Simulation summary

the Mo(110) surface reaction step MoOF$_{4}$(s) + AlH$_{3}$(s) → AlH$_{3}$F(s) + MoOF$_{3}$(s), with (s) denoting an adsorbed surface species was studied in RPBE//rev-vdW-DF2 (remark: a reactant or product has no intact minimum; further bonds break past the saddle), where its activation barrier from the separately adsorbed reactants equals 0.61 eV.
The [1$\bar{1}$0] step on the (110) surface of WSi$_{2}$ (C11b structure, unreconstructed, one layer high, from the vicinal (2 2 -1) surface with terraces 15.6 Å wide, lowest-energy edge termination in PBEsol at midway chemical potentials, whose least coordinated atom is Si with 5 neighbours, with 1 more Si atom per period than the crystal and its terraces would have) was studied in r²SCAN+rVV10 on rescaled PBEsol geometries (remark: this method missed its lab check; not converged with the slab's thickness or the k-mesh), where its step formation energy per period (chemical potentials midway between the pure elements' limits) equals -1 meV, its step formation energy per length (chemical potentials midway between the pure elements' limits) equals -0.1 meV/Å, its step formation energy per period (W-rich, at pure W's chemical potential) equals 246 meV and its step formation energy per period (Si-rich, at pure Si's chemical potential) equals -247 meV.